DFT results

Compound	Space group	Case	Method	Remark	E_vac − E_VBM [eV]	experiment
Ga₃Te₂Se	-	sheet	BLYP	doubtful	4.98	-
HfTiO4	P21	(001) surface, 10.1 Å film	PBEsol	-	4.50	-
Ga₂Al₃As₅ (112̄0)	Cm, No. 8	6.0 Å film	HSE06	-	5.68	-
CaMgTe₂ (112̄0)	P3m1, No. 156	4.7 Å film	PBE	-	4.90	-
rock-salt magnesium monoxide (110)	-	6.0 Å film	PBE0@PBE	-	6.48	MgO (Fm-3m): ionisation energy 9.1 eV (UPS)
cubic Na3SbSe4	I-43m	(001) surface, 11.1 Å film	r2SCAN+D4	-	6.02	-
GeSi₅ (112̄0)	P3m1, No. 156	5.9 Å film, hydrogen-capped	PBE0@PBE	-	5.57	-
In₆TeSe₂S₃	Cm, No. 8	sheet, 2 layers	PBE+D4	doubtful	5.98	-
GeSb₂Te₄ (GST-124)	R3m, No. 160	sheet, 1 layer	HSE06	doubtful	5.35	-
Ge₂Si (100)	C2/m, No. 12	12.0 Å film, hydrogen-capped	PBE	-	4.43	-
AgBiS₂ (silver bismuth sulphide)	R3̄m, No. 166	(112̄0) surface plane, 4.0 Å film	LDA	-	4.77	-
InGaSe₂	-	sheet	LDA	doubtful	6.21	-
MgCdSe₂ (112̄0)	P3m1, No. 156	4.3 Å film	PBE	-	6.17	-
InGaAlAs3	Imm2	(100) surface, 8.2 Å film	PBE+rVV10L	-	5.00	-
Si2N2O	-	(110) film, about 9 Å thick, with Sb for the outermost N	PW91	-	4.82	-
ScInO3	R3c	(11-20) surface, 8.1 Å film	PBEsol	-	6.61	-